First-principles data

a-InGaZnO4 (cooling rate 3 K/ps), O atom (bonded to 1 In, 1 Ga and 2 Zn at 1.86 to 2.24 Å), quenched structure 8, no defects | HSE06 on r²SCAN geometries (remark: such values missed their lab check; a learned potential made the glass) | ¹⁷O NMR quadrupolar coupling parameter C_Q: 2.85 MHz
In-Ga-O in the amorphous phase (In:Ga at. ratio 3:1), O atom (bonded to 3 In; 2.67 Å from the defect) at interstitial H (charge +1; as a hydroxyl; nearest metals In at 2.5 Å, In at 2.7 Å, In at 2.7 Å, In at 2.9 Å and In at 3.2 Å) | LAK on r²SCAN geometries (remark: such values missed their lab check; a learned potential made the glass) | ¹⁷O NMR quadrupolar coupling parameter C_Q: 3.74 MHz
amorphous In-Ga-Zn oxide (In:Ga:Zn = 2:1:2), O atom (bonded to 3 In; 3.98 Å from the defect) at an O vacancy (charge 0; the missing O was bonded to 3 In and 1 Ga; nearest metals Ga at 1.8 Å, In at 2.0 Å, In at 2.4 Å, In at 2.5 Å and Ga at 3.5 Å) | HSE06 on r²SCAN geometries (remark: such values missed their lab check; a learned potential made the glass) | ¹⁷O NMR quadrupolar coupling parameter C_Q: 6.36 MHz